First-principles data

Calculations on a neutral Rh antisite on the Ga site in RhPt2Ga2 (P-3m1) (45-site supercell, all Δμ = 0 relative to the elemental phases) with PET-OMat-S (machine-learned potential) yield a formation enthalpy of 2.84 eV.